Crystal, Space group, Case, Theory, Remark, Principal ⁴⁷Ti hyperfine value (smallest in size) [MHz], Principal ⁴⁷Ti hyperfine value (middle in size) [MHz], Principal ⁴⁷Ti hyperfine value (largest in size) [MHz], Core-polarization part of the isotropic ⁴⁷Ti hyperfine coupling [MHz]
HfO2, "Pca21, orthorhombic", "F–Ti defect pair (F_O–Ti_Hf), charge +2, spin 1/2, on the O site with 3 Hf at a mean 2.10 Å, about C1 symmetry, nucleus: Ti with 6 O at 1.88 to 2.10 Å and 1 F at 2.47 Å, part of the defect, 2.1 Å from the atom with the most spin", hybrid DFT (HSE06), "transition-metal guests' couplings missed their lab check; much of the isotropic part may be the PAW potential's error; the electron may be partly the host's own; the orbital term is left out, and may be large", 4.11, 4.47, 5.00, -2.12